Computed values

Calculations on the etch step (*Ge)3GeF + HCl(g) → (*Ge)2GeClF + *GeH (HCl breaking the Ge-Ge back bond) on Ge(111) with one F bonded to every outermost Ge atom (1.25 nm² cell) with ωB97M-V//r2SCAN+rVV10 (remark: not checked against measurements) yield a reactant adsorption energy before reaction (negative means binding) of -0.16 eV and a reaction energy ΔEr from the isolated reactants to the product of 0.23 eV.
Calculations on the etch step (*O)3Si(CH3) + Cl(g) → (*O)3Si(CH2•) + HCl(g) (Cl• taking H) on SiO2(101) surface in the α-cristobalite phase with a silanol number of 4.9 OH/nm² (single silanols) (1.63 nm² cell) with r2SCAN+rVV10 (remark: not checked against measurements; without the halogen atom's spin-orbit coupling) yield an E_ads of the reactant (negative if bound) of -0.38 eV and an overall reaction energy (isolated reactants to isolated products) of -0.03 eV.
With ωB97M-V//r2SCAN+rVV10 with a CCSD(T) cluster correction, we obtain for the reaction SiCl4(g) + H* → SiCl3* + HCl(g) (exchange with a surface group; the two bonds swap partners) at a surface Si atom on H-covered Si(001)-2×1 (2.36 nm² cell) (remark: not checked against measurements) a reactant adsorption energy (negative if bound) of -0.37 eV, a reaction energy ΔE, separated reactants → separated products of 0.37 eV, a reaction energy from separated reactants to adsorbed products, before desorption of 0.21 eV and a product desorption energy of 0.16 eV.